Calculated properties

- tetragonal As3IrLa2Rh4 (space group No. 115): MACE-MPA-0 (machine-learned potential) (remark: without LO-TO splitting) top zone-centre optical mode 232 cm⁻¹